{"compound": "GaN", "system": "Ni_Ga, defect conc. 1E20/cm3, q = -1, 2 unpaired e⁻, directional avg., excl. free-carrier scattering", "method": "HSE06 (partly with r2SCAN force constants) + T-matrix and Boltzmann transport", "remark": "the same calculation in r2SCAN missed its lab check on dopants that give free carriers; the defect's scattering is probably a little low; leaves out scattering by the defect's spin or reorientation; from a small supercell, whose images affect the defect strongly", "phonon thermal conductivity at room temperature with defect-induced force-constant changes but no mass difference [W m⁻¹ K⁻¹]": 123}
{"compound": "beta-Si3N4", "system": "vanadium-on-silicon substitution, defects of charge +1 at 1×10²⁰ cm⁻³, no scattering by free electrons or holes, mean over crystal directions", "method": "HSE06 (partly with r2SCAN force constants) + T-matrix and Boltzmann transport", "remark": "the same calculation in r2SCAN missed its lab check on dopants that give free carriers; this method makes the pure crystal's conductivity far too high", "phonon thermal conductivity at room temperature with the defect's mass mismatch but unchanged force constants [W m⁻¹ K⁻¹]": 161}
{"compound": "rutile SnO2", "space_group": "P42/mnm", "system": "Li_i, defects of charge +1 at 1×10²⁰ cm⁻³, no scattering by free electrons or holes, mean over crystal directions", "method": "r2SCAN + T-matrix and Boltzmann transport", "remark": "this method missed its lab check on dopants that give free carriers; the defect's scattering is probably a little low", "phonon thermal conductivity at room temperature including only the defect's force-constant perturbation and not its mass [W m⁻¹ K⁻¹]": 40.2}
{"compound": "GaAs", "system": "C_i, 1×10^20 uncharged defects per cm³, each with 2 unpaired electrons", "method": "HSE06 (partly with r2SCAN force constants) + T-matrix and Boltzmann transport", "remark": "the same calculation in r2SCAN missed its lab check; leaves out scattering by the defect's spin or reorientation; from a small supercell, whose images affect the defect strongly; rough, as an atom is too loosely held to be harmonic", "phonon thermal conductivity at room temperature including only the defect's force-constant perturbation and not its mass [W m⁻¹ K⁻¹]": 27.5}
{"compound": "alpha-Al2O3", "space_group": "R-3c", "system": "interstitial C, charge -2, no free-carrier scattering, 1e20 defects/cm³, averaged over directions", "method": "r2SCAN + T-matrix and Boltzmann transport", "remark": "this method missed its lab check on dopants that give free carriers; the defect's scattering is probably a little low", "phonon thermal conductivity at room temperature including only the defect's force-constant perturbation and not its mass [W m⁻¹ K⁻¹]": 27.8}
{"compound": "AlN", "system": "Ti_Al, defect conc. 1E20/cm3, q = -1, 2 unpaired e⁻, directional avg., excl. free-carrier scattering", "method": "PBEsol (partly with r2SCAN force constants) + T-matrix and Boltzmann transport", "remark": "the same calculation in r2SCAN missed its lab check on dopants that give free carriers; leaves out scattering by the defect's spin or reorientation", "phonon thermal conductivity at room temperature with the defect's mass mismatch but unchanged force constants [W m⁻¹ K⁻¹]": 236}
{"compound": "zinc-blende SiC", "system": "Fe_Si, charge state +2, 2 unpaired electrons, free-carrier scattering neglected, defect concentration 1 × 10²⁰ cm⁻³", "method": "HSE06 (partly with r2SCAN force constants) + T-matrix and Boltzmann transport", "remark": "the same calculation in r2SCAN missed its lab check on dopants that give free carriers; the defect's scattering is probably a little low; leaves out scattering by the defect's spin or reorientation; may not be converged in the phonon mesh; from a small supercell, whose images affect the defect strongly", "phonon thermal conductivity at room temperature with defect-induced force-constant changes but no mass difference [W m⁻¹ K⁻¹]": 322}
{"compound": "c-BN", "system": "Al_i, 1×10²⁰ cm⁻³ of defects in the +1 charge state, neglecting phonon-carrier scattering", "method": "r2SCAN + T-matrix and Boltzmann transport", "remark": "this method missed its lab check on dopants that give free carriers; the defect's scattering is probably a little low", "kL (T = 300 K, boundary scattering length 20 nm) [W m⁻¹ K⁻¹]": 46.7, "kL (T = 300 K, boundary scattering length 100 nm) [W m⁻¹ K⁻¹]": 92.1, "kL (T = 300 K, boundary scattering length 1000 nm) [W m⁻¹ K⁻¹]": 134}
{"compound": "c-In2O3", "system": "Ca_In, In(C2) site, q = +1, without phonon-carrier scattering", "method": "HSE06 (partly with r2SCAN force constants) + T-matrix and Boltzmann transport", "remark": "the same calculation in r2SCAN missed its lab check on dopants that give free carriers; the defect's scattering is probably a little low", "κL at room temperature with 1 × 10¹⁷ defects/cm³ [W m⁻¹ K⁻¹]": 12.8, "κ_lat(300 K) at a defect concentration of 1×10¹⁸ cm⁻³ [W m⁻¹ K⁻¹]": 12.7, "phonon thermal conductivity at room temperature and a defect density of 1 × 10¹⁹ cm⁻³ [W m⁻¹ K⁻¹]": 12.5, "phonon thermal conductivity at room temperature and a defect density of 1 × 10²⁰ cm⁻³ [W m⁻¹ K⁻¹]": 11.1, "lattice thermal conductivity at room temperature for a defect concentration of 1 × 10²¹ cm⁻³ [W m⁻¹ K⁻¹]": 6.76}
{"compound": "cubic BAs", "system": "Fe_i, q = +1, 3 unpaired spins, without phonon-carrier scattering", "method": "r2SCAN + T-matrix and Boltzmann transport", "remark": "this method missed its lab check on dopants that give free carriers; leaves out scattering by the defect's spin or reorientation; rough, as its electronic state depends on the k-points", "κL at room temperature with 1 × 10¹⁷ defects/cm³ [W m⁻¹ K⁻¹]": 1410, "κ_lat(300 K) at a defect concentration of 1×10¹⁸ cm⁻³ [W m⁻¹ K⁻¹]": 1140, "phonon thermal conductivity at room temperature and a defect density of 1 × 10¹⁹ cm⁻³ [W m⁻¹ K⁻¹]": 469, "phonon thermal conductivity at room temperature and a defect density of 1 × 10²⁰ cm⁻³ [W m⁻¹ K⁻¹]": 138, "lattice thermal conductivity at room temperature for a defect concentration of 1 × 10²¹ cm⁻³ [W m⁻¹ K⁻¹]": 56.9}
{"compound": "MgO", "system": "Pd_Mg, 1×10²⁰ cm⁻³ of defects in the +2 charge state, neglecting phonon-carrier scattering", "method": "PBEsol (partly with r2SCAN force constants) + T-matrix and Boltzmann transport", "remark": "the same calculation in r2SCAN missed its lab check on dopants that give free carriers", "phonon thermal conductivity at room temperature with the defect's mass mismatch but unchanged force constants [W m⁻¹ K⁻¹]": 44.3}
{"compound": "zinc-blende AlP", "system": "Fe_Al, 1×10^20 uncharged defects per cm³, each with 5 unpaired electrons", "method": "HSE06 (partly with r2SCAN force constants) + T-matrix and Boltzmann transport", "remark": "the same calculation in r2SCAN missed its lab check; leaves out scattering by the defect's spin or reorientation", "phonon thermal conductivity at room temperature with the defect's mass mismatch but unchanged force constants [W m⁻¹ K⁻¹]": 75.5, "phonon thermal conductivity at room temperature with defect-induced force-constant changes but no mass difference [W m⁻¹ K⁻¹]": 85.5}
{"compound": "corundum-type Ga2O3", "system": "Ni_Ga, defect conc. 1E20/cm3, q = -1, 2 unpaired e⁻, directional avg., excl. free-carrier scattering", "method": "HSE06 (partly with r2SCAN force constants) + T-matrix and Boltzmann transport", "remark": "the same calculation in r2SCAN missed its lab check on dopants that give free carriers; leaves out scattering by the defect's spin or reorientation", "phonon thermal conductivity at room temperature with the defect's mass mismatch but unchanged force constants [W m⁻¹ K⁻¹]": 14.7}
{"compound": "ZnInGaO4", "space_group": "R3m", "system": "Mn_In, ordered structure, charge state +1, 3 unpaired electrons, free-carrier scattering neglected, defect concentration 1 × 10²⁰ cm⁻³", "method": "PBEsol (partly with r2SCAN force constants) + T-matrix and Boltzmann transport", "remark": "the same calculation in r2SCAN missed its lab check on dopants that give free carriers; the defect's scattering is probably a little low; leaves out scattering by the defect's spin or reorientation; the change in the bonds probably reaches beyond the atoms calculated; the real, disordered material conducts heat much less well", "κL (⊥ c, 300 K) [W m⁻¹ K⁻¹]": 22.8, "κL ∥ c at room temperature [W m⁻¹ K⁻¹]": 15.5}
{"compound": "diamond (C)", "system": "Ti_C, q = -1, 1 unpaired spin, without phonon-carrier scattering", "method": "r2SCAN + T-matrix and Boltzmann transport", "remark": "this method missed its lab check on dopants that give free carriers; leaves out scattering by the defect's spin or reorientation; rough, as its electronic state depends on the k-points", "κL at room temperature with 1 × 10¹⁷ defects/cm³ [W m⁻¹ K⁻¹]": 2310, "κ_lat(300 K) at a defect concentration of 1×10¹⁸ cm⁻³ [W m⁻¹ K⁻¹]": 2120, "phonon thermal conductivity at room temperature and a defect density of 1 × 10¹⁹ cm⁻³ [W m⁻¹ K⁻¹]": 1380, "phonon thermal conductivity at room temperature and a defect density of 1 × 10²⁰ cm⁻³ [W m⁻¹ K⁻¹]": 460}
{"compound": "GaSb", "system": "gallium monovacancy (V_Ga), 1×10²⁰ cm⁻³ of defects in the -3 charge state, neglecting phonon-carrier scattering", "method": "r2SCAN + T-matrix and Boltzmann transport", "remark": "this method missed its lab check on dopants that give free carriers; the defect's scattering is probably a little low; a lower structure may have been missed; this charge state may not be the stable one", "kL (T = 300 K, boundary scattering length 20 nm) [W m⁻¹ K⁻¹]": 2.98, "kL (T = 300 K, boundary scattering length 100 nm) [W m⁻¹ K⁻¹]": 5.07, "kL (T = 300 K, boundary scattering length 1000 nm) [W m⁻¹ K⁻¹]": 8.25}